Task: estimate the TASK result for Y2CuAgSe4 [Pm, no. 6].
Answer: computed bandgap energy 2.04 eV

Q: What does GGA-PBEsol give for AuInS2 [P42/m, no. 84] (+1% biaxial strain in the (001) plane) (remark: doubtful: it relaxed to a cell whose proportions differ from the given one's by over 8%)?
A: The hole conductivity effective mass (directional harmonic mean) is 0.995 m_0, the E_strained − E_unstrained is 0.084 meV/atom and the avg. in-plane stress (+ = tension) is 0.097 GPa.

Q: What does MS-B86bl give for BaHSeI [P63mc, no. 186]?
A: The average electron effective mass is 0.81 m_0.

Task: estimate the HSE06+D3 result for ordered Zr0.25Ti0.75Se3 [Cm, no. 8] (-1% uniaxial strain along [100]).
Answer: computed bandgap energy 0.76 eV

Task: estimate the HSE06 result for Y2Sn [P4/nmm, no. 129].
Answer: computed bandgap energy 0.00 eV

Q: What does PET-OMat-S (machine-learned potential) give for RuCo3Ni3 [R3m, no. 160] (remark: without LO-TO splitting)?
A: The top zone-centre optical mode is 284 cm^-1.

Task: estimate the PET-OMat-S (machine-learned potential) result for Fe3Co4Ni5 [Pmm2].
Answer: Voigt–Reuss–Hill shear modulus 89.21 GPa, Young's modulus E in the Hill approximation 229.3 GPa, Hill-averaged Poisson ratio 0.285, longitudinal wave velocity of the polycrystalline aggregate 5.818 km s⁻¹, transverse wave speed cT in a polycrystalline solid 3.189 km s⁻¹ and θD from the mean sound velocity 476.1 K

Q: What does r²SCAN give for Pb4SnS3Se2 [I4/mmm, no. 139]?
A: The formation energy per atom is -0.61 eV per atom.